First-principles data

LDA gives CaSn2Te3 (P-3m1, trigonal) (remark: doubtful: it includes the strain energy of another functional's geometry) a formation enthalpy of -0.7 eV/atom.

r²SCAN gives the (001) surface of Cl6Pb2Pd (P2_1/c, monoclinic) (8.1 Å film) an E_vac − E_CBM of 4.9 eV.

HSE06 gives the (100) surface of MgZn2Te3 (I-4m2) (10.9 Å film) a surface energy of 0.3 J/m2.

PET-MAD-S 1.6 (machine-learned potential) gives Br3FFr6H2 (Cm, monoclinic) a bulk elastic modulus of 10 GPa.

r2SCAN+SOC gives the (110) surface of AuIn2Pd (P4/mmm, tetragonal) (4.7 Å film) (remark: doubtful: it includes the strain energy of another functional's geometry) a surface energy of 0.6 J/m2.

HSE06 gives the (010) surface of Rb2CuTaSe4 (Fddd) (10.4 Å film) an E_vac − E_CBM of 2.9 eV.

PBEsol gives a substitutional molybdenum impurity at the manganese site in Heusler Co2GaMn (Fm-3m, cubic) (1 in 8) a substitutional energy of 0.3 eV.

HSE06 gives a neutral platinum-site vacancy (next to 5 Al, 3 Cu and 3 Pt) in Al3Cu3Pt4 (P3m1, trigonal) (30-atom cell, from the pure elements) (remark: doubtful: it includes the strain energy of another functional's geometry) a defect formation energy of 2.3 eV.

r2SCAN+rVV10 gives MnSe8Sn2V (P-1, triclinic) (remark: not the ground state) a bulk elastic modulus of 37 GPa.

PBEsol predicts that the (11-20) surface of delafossite copper aluminum oxide (R-3m, rhombohedral) (8.5 Å film) has a VBM depth below vacuum of 4.7 eV.

HLE16 predicts that the (11-20) surface of CdMg4Te5 (R3m, rhombohedral) (9.1 Å film) has a VBM depth below vacuum of 7.0 eV.

vdW-DF2 predicts that CaCl2O2Pb2 (C2/m, monoclinic) has a formation enthalpy of -2.1 eV/atom.

r²SCAN gives a substitutional rubidium impurity at the barium site in BaIn4Zn (P2_1/m, monoclinic) (1 in 4) a substitutional energy of 1.5 eV.

r2SCAN+rVV10 gives the (110) surface of Al3CoIrRh (P4mm, tetragonal) (4.2 Å film) a magnetic moment per atom of 0.2 μ_B/atom.

HSE06 predicts that Ba3CaSe4 (Cmmm, orthorhombic) has a calculated maximum gap around the Fermi energy of 2.763 eV and a calculated HOMO-LUMO gap of 2.763 eV.

r²SCAN gives D019 titanium trialuminide a cell length a of 5.532 Å and a c-axis length of 4.711 Å.